Computed values

HSE06 predicts that a thin film exposing the (100) face of Sr2Pd2Ga (about 10 Å thick (on the ordered crystal's own axes), with Ca for the outermost Sr) has a calculated band gap of 0.00 eV.